First-principles data

triclinic NiFeO2(OH)2 (P1, #1) was studied in r2SCAN+rVV10, where its volume equals 9 Å³/atom. Within DFT-r2SCAN, hexagonal LaCuPb (P63mc, #186) is found to have a bulk modulus of 65 GPa. hexagonal CsMg2Cl5 (P-62m, #189) was studied in r2SCAN+U+rVV10, where its energy of formation equals -2.1 eV/atom. Within DFT-r2SCAN, Fe3Al3O6(BO3)2 (P21/m) is found to have a density of 3.96 g/cm³, an energy above competing phases of 50 meV/atom and a cohesive energy of 6.04 eV/atom. tetragonal CoRh2Pt2 (P4/mmm, #123) was studied in DFT-r2SCAN, where its density equals 15.61 g/cm³, its energy above competing phases equals 20 meV/atom, its cohesive energy equals 5.46 eV/atom and its states at Fermi level equals 0.97 per eV per atom. Within r2SCAN+U, monoclinic NiMn2Cl6 (P2/m, #10) (remark: the magnetic order is undecided) is found to have a largest atomic moment of 4.49 μB, a magnetisation of 0.58 T and a lead of parallel spins over the best other order of -15 meV per magnetic atom. tetragonal Li2CaSiO4 (lithium calcium silicate) (I-42m, #121) was studied in DFT-PBEsol, where its energy of formation equals -2.8 eV/atom. Within PBEsol+DMFT at 600 K, orthorhombic BaMn2O3 (Immm, #71) (double counting: following, kelvin: 600) is found to have a magnetic ions' share of the states at the poorer edge of the gap by DMFT, taken as 0 if there is no gap or a wide band sets it of 0.0 %.